intermediate of the gas-phase ligand exchange Cu(Me-amd) + BH3 → CuH + BH2N(C(CH3)(NCH3))(CH3), singlet, with both the old and the new bonds; Me-amd: N,N'-dimethylacetamidinate | r2SCAN-D4//ωB97X-D3(BJ) (remark: not checked against measurements) | relative enthalpy at 298 K (vs. separated reactants) -283.2 kJ/mol
Rh(CH2CHCH2)3···HCOOH precursor complex on the gas-phase protolysis pathway to Rh(CH2CHCH2)2(HCOO) + CH3CHCH2, singlet | ωB97M-V//ωB97X-D3(BJ) (remark: not checked against measurements) | relative enthalpy at 298 K (vs. separated reactants) -31.8 kJ/mol
product complex of the gas-phase ligand exchange Pt(acac)2 + AlH3 → PtH(acac) + AlH2(acac), singlet; acac: acetylacetonate | PBE0-D3(BJ)//ωB97X-D3(BJ) (remark: not checked against measurements) | relative enthalpy at 298 K (vs. separated reactants) -196.6 kJ/mol
the product complex of the gas-phase reaction Ru(C2H5)Cp(CO)2 + Si(NH2)4 → Ru(NH2)Cp(CO)2 + Si(NH2)3(CH2CH3), singlet; second reactant: a molecular model of an amino group; surface modeled: silicon nitride | r2SCAN-D4//ωB97X-D3(BJ) (remark: not checked against measurements) | relative enthalpy at 298 K (vs. separated reactants) 64.2 kJ/mol
the reactant complex of the gas-phase reaction WCl5 + Si(NH2)4 → W(NH2)Cl4 + SiCl(NH2)3, doublet; second reactant: a molecular model of an amino group; surface modeled: silicon nitride | r2SCAN-D4//ωB97X-D3(BJ) (remark: not checked against measurements; strong spin-orbit coupling is left out) | relative enthalpy at 298 K (vs. separated reactants) -120.3 kJ/mol
reactant complex of the gas-phase ligand exchange Mo(CH2CHCH2)Cp(CO)2 + AlCl3 → MoCpCl(CO)2 + Al(CH2CHCH2)Cl2, singlet | ωB97M-V//ωB97X-D3(BJ) (remark: not checked against measurements) | relative enthalpy at 298 K (vs. separated reactants) -99.2 kJ/mol
reactant complex of the gas-phase abstraction Ru(dmbd)(CO)3 + NH2 → Ru(CH3C(CH2)C(CH2)CH2)(CO)3 + NH3, doublet; dmbd: 2,3-dimethylbutadiene | ωB97M-V//ωB97X-D3(BJ) (remark: not checked against measurements) | relative enthalpy at 298 K (vs. separated reactants) -12.3 kJ/mol
reactant-side complex (gas-phase oxidative addition, PtCl2(CO) + CH3OH → PtH(CH3O)Cl2(CO)), singlet | PW6B95-D3(BJ)//ωB97X-D3(BJ) (remark: not checked against measurements) | relative enthalpy at 298 K (vs. separated reactants) -140.7 kJ/mol
Al(CH3)Cl2···SiH2ClCH3 product complex formed by gas-phase ligand exchange between Al(CH3)2Cl and SiH2Cl2, singlet | PW6B95-D3(BJ)//ωB97X-D3(BJ) (remark: not checked against measurements) | relative enthalpy at 298 K (vs. separated reactants) -119.8 kJ/mol
the product complex of the gas-phase abstraction RhCl3 + SiH3 → RhCl2 + SiH3Cl, doublet | PBE0-D3(BJ)//ωB97X-D3(BJ) (remark: not checked against measurements; a ground state's spin is unsure) | relative enthalpy at 298 K (vs. separated reactants) -317.9 kJ/mol
reactant complex of the gas-phase ligand exchange MoH2Cp2 + Al(CH3)3 → MoH2(CH3)Cp + Al(CH3)2Cp, singlet | PW6B95-D3(BJ)//ωB97X-D3(BJ) (remark: not checked against measurements) | relative enthalpy at 298 K (vs. separated reactants) -78.2 kJ/mol
product complex of the gas-phase silylation Ir(Me-amd)(CO)2 + SiH4 → Ir(SiH3)(CO)2 + HMe-amd, singlet; HMe-amd: N,N'-dimethylacetamidine, Me-amd: N,N'-dimethylacetamidinate | ωB97M-V//ωB97X-D3(BJ) (remark: not checked against measurements) | relative enthalpy at 298 K (vs. separated reactants) -63.7 kJ/mol
reactant complex for WCl5 + Si(OOH)(OSiH3)3 → W(OOSi(OSiH3)3)Cl4 + HCl in the gas phase, doublet; second reactant: a molecular model of a hydroperoxide; surface modeled: silica | ωB97M-V//ωB97X-D3(BJ) (remark: not checked against measurements; strong spin-orbit coupling is left out) | relative enthalpy at 298 K (vs. separated reactants) -84.4 kJ/mol
the reactant complex of the gas-phase abstraction Ni(dmap)2 + H → Ni(CH3N(CH2)CH2CH(CH3)O)(dmap) + H2, doublet; dmap: 1-dimethylamino-2-propoxide | ωB97M-V//ωB97X-D3(BJ) (remark: not checked against measurements) | relative enthalpy at 298 K (vs. separated reactants) -80.5 kJ/mol
the reactant complex of the gas-phase ligand exchange IrH(CO)4 + AlCl3 → IrCl(CO)4 + AlHCl2, singlet | PBE0-D3(BJ)//ωB97X-D3(BJ) (remark: not checked against measurements) | relative enthalpy at 298 K (vs. separated reactants) -67.3 kJ/mol
intermediate complex on the reactant side of the transition state for the gas-phase insertion SiHCl3 + SiH2 → SiH2ClSiHCl2, singlet | ωB97M-V//ωB97X-D3(BJ) (remark: not checked against measurements) | relative enthalpy at 298 K (vs. separated reactants) -29.1 kJ/mol
intermediate of the gas-phase ligand exchange CoCp2 + AlH3 → CoHCp + AlH2Cp, doublet, with both the old and the new bonds | r2SCAN-D4//ωB97X-D3(BJ) (remark: not checked against measurements) | relative enthalpy at 298 K (vs. separated reactants) -74.5 kJ/mol
the product complex of the gas-phase protolysis Co(tmeda)Cl2 + HI → Co(tmeda)ClI + HCl, quartet; tmeda: tetramethylethylenediamine | r2SCAN-D4//ωB97X-D3(BJ) (remark: not checked against measurements) | relative enthalpy at 298 K (vs. separated reactants) -48.7 kJ/mol
reactant complex of the gas-phase abstraction Ru(PhEt)(chd) + CH3 → Ru(cyclo[C(CH2CH2)CHCHCHCHCH])(chd) + CH4, doublet; PhEt: ethylbenzene, chd: 1,3-cyclohexadiene | PBE0-D3(BJ)//ωB97X-D3(BJ) (remark: not checked against measurements) | relative enthalpy at 298 K (vs. separated reactants) -3.8 kJ/mol
GeCl3CH2CH3···Zn(C2H5)Cl product complex formed by gas-phase ligand exchange between GeCl4 and Zn(C2H5)2, singlet | PW6B95-D3(BJ)//ωB97X-D3(BJ) (remark: not checked against measurements) | relative enthalpy at 298 K (vs. separated reactants) -156.5 kJ/mol
the reactant complex of the gas-phase protolysis ScCp3 + HCOOH → Sc(HCOO)Cp2 + CpH, singlet | PW6B95-D3(BJ)//ωB97X-D3(BJ) (remark: not checked against measurements) | relative enthalpy at 298 K (vs. separated reactants) -46.2 kJ/mol
reactant complex of the gas-phase abstraction Ti(N(CH3)2)3Cp + H → Ti(CH3NCH2)(N(CH3)2)2Cp + H2, doublet | PBE0-D3(BJ)//ωB97X-D3(BJ) (remark: not checked against measurements) | relative enthalpy at 298 K (vs. separated reactants) -0.8 kJ/mol
the product complex of the gas-phase protolysis Ru(EtCp)(dmpd) + CH3OH → Ru(CH3O)(dmpd) + EtCpH, singlet; EtCpH: 1-ethylcyclopentadiene, dmpd: 2,4-dimethylpentadienyl | r2SCAN-D4//ωB97X-D3(BJ) (remark: not checked against measurements) | relative enthalpy at 298 K (vs. separated reactants) 97.4 kJ/mol
reactant-side complex (gas-phase oxidative addition, W(CO)5 + SiH2Cl2 → WH(SiHCl2)(CO)5), singlet | r2SCAN-D4//ωB97X-D3(BJ) (remark: not checked against measurements) | relative enthalpy at 298 K (vs. separated reactants) -64.9 kJ/mol
the reactant complex of the gas-phase ligand exchange Rh(CH2CHCHCH2)Cp + AlH3 → RhH(CH2CHCHCH2) + AlH2Cp, singlet | ωB97M-V//ωB97X-D3(BJ) (remark: not checked against measurements) | relative enthalpy at 298 K (vs. separated reactants) -95.2 kJ/mol
the product complex of the gas-phase reaction HfCpCl3 + Si(CH3)(OSiH3)3 → Hf(CH3)Cl3 + Si(OSiH3)3(cyclo[CHCHCHCHCH]), singlet; second reactant: a molecular model of a methyl; surface modeled: a low-k organosilicate | PW6B95-D3(BJ)//ωB97X-D3(BJ) (remark: not checked against measurements) | relative enthalpy at 298 K (vs. separated reactants) 132.0 kJ/mol
NbH(CH3O)4···AlH2(CH3O) product complex formed by gas-phase ligand exchange between Nb(CH3O)5 and AlH3, singlet | PW6B95-D3(BJ)//ωB97X-D3(BJ) (remark: not checked against measurements) | relative enthalpy at 298 K (vs. separated reactants) -195.8 kJ/mol
an intermediate of the gas-phase ligand exchange Ir(acac)(CO)2 + SiH2Cl2 → IrH(CO)2 + SiHCl2OC(CH3)(CHC(CH3)(O)), singlet, whose only reacting bonds are the old Ir-O and the new Ir-H, off the path; acac: acetylacetonate | PBE0-D3(BJ)//ωB97X-D3(BJ) (remark: not checked against measurements) | relative enthalpy at 298 K (vs. separated reactants) -49.5 kJ/mol
the reactant complex of the gas-phase reaction HfCpCl3 + Si(OOH)(OSiH3)3 → Hf(OOSi(OSiH3)3)Cl3 + CpH, singlet; second reactant: a molecular model of a hydroperoxide; surface modeled: silica | PBE0-D3(BJ)//ωB97X-D3(BJ) (remark: not checked against measurements) | relative enthalpy at 298 K (vs. separated reactants) -52.5 kJ/mol
reactant complex (RC) of CH3C(O)OH(g) + cyclo[OSiH2OSiH2](g) → CH3C(O)OSiH2OSiH2OH(g), singlet; second reactant: a molecular model of a siloxane ring of two Si; surface modeled: silica | ωB97M-V//ωB97X-D3(BJ) (remark: not checked against measurements) | relative enthalpy at 298 K (vs. separated reactants) -57.1 kJ/mol
the product complex of the gas-phase ligand exchange Pt(MeCp)(CH3)3 + AlI3 → Pt(MeCp)(CH3)2I + Al(CH3)I2, singlet | PBE0-D3(BJ)//ωB97X-D3(BJ) (remark: not checked against measurements) | relative enthalpy at 298 K (vs. separated reactants) -93.8 kJ/mol
an intermediate of the gas-phase ligand exchange IrCp(CO)2 + AlCl3 → IrCl(CO)2 + AlCpCl2, singlet, with both the old and the new bonds | ωB97M-V//ωB97X-D3(BJ) (remark: not checked against measurements) | relative enthalpy at 298 K (vs. separated reactants) -16.8 kJ/mol